First-principles data

When the etch step (*O)2SiF(OH) + HF(g) → (*O)SiF2(OH) + *OH (HF breaking the Si-O back bond) on OH-terminated a-SiO$_{2}$, 4.1 OH/nm² (at a site where one Si atom starts bonded to F at 1.59, O at 1.59, O at 1.61, O at 1.63 Å, 1.45 nm² cell) is calculated with transition-state theory on ωB97M-V//r2SCAN+rVV10 (remark: r2SCAN+rVV10 missed its lab check on barriers; a higher saddle may lie on the way; one patch of a glass that a learned potential made; one site of one small amorphous model; the reference surface relaxed to a lower form; the surface is metastable, as it has a lower form), the log10 of the rate of crossing the barrier in s⁻¹ (from the gas at 1 Torr, per free site, 250 °C) is -1.9, the log10 of the rate of crossing the barrier in s⁻¹ (from the gas at 1 Torr, per free site, 600 °C) is -0.1, the log10 of the rate constant of crossing the barrier in s⁻¹ (from the adsorbed state, 25 °C) is -6.6, the log10 of the rate constant of crossing the barrier in s⁻¹ (from the adsorbed state, 250 °C) is 1.5 and the log10 of the rate constant of crossing the barrier in s⁻¹ (from the adsorbed state, 600 °C) is 5.7.
When the etch step F2(g) → F (on a further Si and a further Si) + F (on a further Si), with the surface's Si-Si parted (the first reaction of F2 near the Si-Ge back bond of (*Ge)SiF3; once the site has reacted with 2 F2; Ge in place of two of the site's Si neighbours) on mono-F-terminated Si(100)-(2×1) (one F bonded to each dimer atom) (1.18 nm² cell) is calculated with transition-state theory on RPBE//r2SCAN+rVV10 (remark: r2SCAN+rVV10 missed its lab check on barriers; another bond may react more easily; the saddle may be that of another motion), the log10 of the rate of crossing the barrier in s⁻¹ (from the gas at 1 Torr, per free site, 25 °C) is -3.2, the log10 of the rate of crossing the barrier in s⁻¹ (from the gas at 1 Torr, per free site, 250 °C) is -0.5 and the log10 of the rate of crossing the barrier in s⁻¹ (from the gas at 1 Torr, per free site, 600 °C) is 1.2.